When a 2D sheet of hexagonal graphite (C) (1 layer) is calculated with LDA, the cleavage energy E_cl is 0.2 J m-2.
We ran optB88-vdW on a 2D sheet of ordered W0.5Mo0.5Te2 [C2/m] (1 layer) and found that its cleavage energy E_cl is 0.4 J m-2.
When a 2D sheet of WSTe [R3m] (1 layer) is calculated with PET-MAD-S 1.6+D3(BJ) (machine-learned potential), the cleavage energy E_cl is 0.5 J m-2.
When a 2D sheet of GaTe [R3m] (2 layers) is calculated with r2SCAN+D3(BJ) (remark: doubtful: it includes the strain energy of another functional's geometry), the cleavage energy E_cl is 0.2 J m-2.
We ran PBE+D3(BJ) on a sheet of Ga4TeSe2S [P2/m] (2 layers) and found that its cleavage energy E_cl is 0.3 J m-2.
We ran PBE+D3(BJ) on a sheet of W2S3Se [Pm] (2 layers) and found that its cleavage energy E_cl is 0.6 J m-2.
When a 2D sheet of WS2 [P63/mmc] (1 layer) is calculated with PBE+D3(BJ), the cleavage energy E_cl is 0.6 J m-2.
When a 2D sheet of ordered In0.5Ga0.5S0.5Se0.5 [P3m1] (1 layer) is calculated with PET-MAD-S 1.6+D3(BJ) (machine-learned potential), the cleavage energy E_cl is 0.4 J m-2.